First-principles data

Q: What does HSE06 give for O vacancy in low-density a-InGaZnO4 (density 4.75 g/cm³) (sample #8 (168 atoms), Fermi level at the CBM, relative to ½O2) (remark: a learned potential made the glass; not checked against measurements; corrected for the glass's own relaxation)?
A: The E_form (q = +2, most stable site) is 2.68 eV.